First-principles data

Crystal & Space group & Functional & Average bond length from Co to its 8 closest atoms [Å] \\
\hline
orthorhombic Co$_{4}$RhNiAl$_{6}$ & Imm2, no. 44 & PBEsol & 2.471 \\